Calculated properties

We ran HSE06 on Na2IrO3 (C2/m) (remark: the highest polar mode's) and found that its Γ-point TO mode frequency is 582 cm^-1.
When Cr2O3 (R-3c) is calculated with HSEsol (remark: the highest polar mode's), the Γ-point TO mode frequency is 638 cm^-1.
When MgO (Fm-3m) is calculated with revPBE, the Γ-point TO mode frequency is 350 cm^-1. In experiments on it, the zone-centre TO phonon is 400 cm⁻¹ (NaCl type, infrared reflectivity oscillator fit).
When CsCl-type TlI is calculated with rev-vdW-DF2, the Γ-point TO mode frequency is 33.5 cm^-1. As measured, it has a zone-centre TO phonon of 52 cm⁻¹ (CsCl type).
When B1 NaF is calculated with OFR2, the Γ-point TO mode frequency is 264 cm^-1. Experiment gives it a zone-centre TO phonon of 239 cm⁻¹ (rock-salt, neutron scattering).
When rock-salt LaS (Fm-3m) is calculated with PBEsol, the Γ-point TO mode frequency is 268 cm^-1.
We ran PBE+D3 on rocksalt NaBr and found that its Γ-point TO mode frequency is 146 cm^-1. Experimentally, NaBr (Fm-3m) has a zone-centre TO phonon of 133 cm⁻¹ (rock-salt).
We ran HSE06+D3 on KLuW$_{2}$O$_{8}$ (C2/c) (remark: the highest polar mode's) and found that its Γ-point TO mode frequency is 961 cm^-1.
When Rb2ZrF6 (P-3m1) is calculated with HSE06+D3 (remark: the highest polar mode's), the Γ-point TO mode frequency is 504 cm^-1.
When LiF (Fm-3m) is calculated with PBE+D3, the Γ-point TO mode frequency is 309 cm^-1. Experiment gives it a zone-centre TO phonon of 306 cm⁻¹ (NaCl type, infrared absorption).
We ran r²SCAN+D4 on monoclinic GaTe (C2/m) (remark: the highest polar mode's) and found that its Γ-point TO mode frequency is 277 cm^-1.
We ran r²SCAN+rVV10 on fluorite-type PbF$_{2}$ and found that its Γ-point TO mode frequency is 115 cm^-1. When it is measured, the zone-centre TO phonon is 102 cm⁻¹ (fluorite, infrared-active F1u mode).
When TiS$_{3}$ (P2$_{1}$/m) is calculated with RPBE (remark: the highest polar mode's), the Γ-point TO mode frequency is 550 cm^-1.
When c-BN is calculated with r²SCAN, the Γ-point TO mode frequency is 1044 cm^-1. As measured, it has a zone-centre TO phonon of 1054.7 cm⁻¹ (cubic, zero-pressure intercept of linear pressure fit, Raman spectroscopy).
When NaCl-type AgF is calculated with PET-OMat, harmonic, on a structure that the potential relaxed and DFT didn't, the Γ-point TO mode frequency is 165 cm^-1. Measurements on it find a zone-centre TO phonon of 5.1 THz (NaCl structure).
We ran B3LYP on cubic CdF$_{2}$ and found that its Γ-point TO mode frequency is 197 cm^-1. In the lab, it shows a zone-centre TO phonon of 209 cm⁻¹ (fluorite, 298 K).
We ran AM05 on rocksalt RbBr (Fm$\bar{3}$m) and found that its Γ-point TO mode frequency is 74.1 cm^-1. Experiment gives it a zone-centre TO phonon of 89.3 cm⁻¹ (infrared absorption maximum).
We ran HSE06 on B1 KF and found that its Γ-point TO mode frequency is 175 cm^-1. In experiments on it, the zone-centre TO phonon is 192 cm⁻¹ (far-infrared spectroscopy).
We ran B3LYP on Cs2AgBiBr6 (Fm-3m) (remark: the highest polar mode's) and found that its Γ-point TO mode frequency is 118 cm^-1.
We ran HSE06+D3 on delafossite CuCrO$_{2}$ (remark: the highest polar mode's) and found that its Γ-point TO mode frequency is 717 cm^-1.
When NaI (Fm$\bar{3}$m) is calculated with OFR2, the Γ-point TO mode frequency is 120 cm^-1. In experiments on NaI (Fm-3m), the zone-centre TO phonon is 117 cm⁻¹ (infrared reflectivity oscillator fit).
We ran revPBE+D3 on galena (PbS) (Fm-3m) and found that its Γ-point TO mode frequency is 82.9 cm^-1. Experimentally, it has a zone-centre TO phonon of 65 cm⁻¹ (cubic).
We ran PBE0 on chalcopyrite ZnSnP2 (I-42d) (remark: the highest polar mode's) and found that its Γ-point TO mode frequency is 364 cm^-1.
We ran optB86b-vdW on cubic BaF$_{2}$ and found that its Γ-point TO mode frequency is 183 cm^-1. When it is measured, the zone-centre TO phonon is 184 cm⁻¹ (fluorite, 298 K).
We ran optB86b-vdW on zincblende CdTe and found that its Γ-point TO mode frequency is 137 cm^-1. In experiments on CdTe (F-43m), the zone-centre TO phonon is 140 cm⁻¹ (zincblende, 300 K, FIR reflectivity and Raman).
We ran revPBE on Ca$_{12}$Al$_{14}$O$_{33}$ (I$\bar{4}$) (remark: the highest polar mode's) and found that its Γ-point TO mode frequency is 875 cm^-1.
When tetragonal NdVO$_{4}$ is calculated with BLYP (remark: the highest polar mode's), the Γ-point TO mode frequency is 763 cm^-1.
When zircon-type HoPO$_{4}$ is calculated with PBE+D3 (remark: the highest polar mode's), the Γ-point TO mode frequency is 1029 cm^-1.
When cubic double perovskite Ba$_{2}$MgWO$_{6}$ is calculated with PBE+U (remark: the highest polar mode's), the Γ-point TO mode frequency is 569 cm^-1.
When spinel HgCr$_{2}$S$_{4}$ is calculated with HSE06 (remark: the highest polar mode's), the Γ-point TO mode frequency is 368 cm^-1.
We ran RPBE on kyawthuite (BiSbO4) (C2/c) (remark: the highest polar mode's) and found that its Γ-point TO mode frequency is 626 cm^-1.
When diamond cubic Si (Fd$\bar{3}$m) is calculated with PET-OMAD, harmonic, on a structure that the potential relaxed and DFT didn't, the Γ-point TO mode frequency is 506 cm^-1 and the Γ-point LO phonon wavenumber is 506 cm^-1. In experiments on Si (Fd-3m), the zone-centre TO phonon is 520 cm⁻¹ (bulk, zero pressure, Raman) and the zone-centre LO phonon is 15.53 THz (diamond).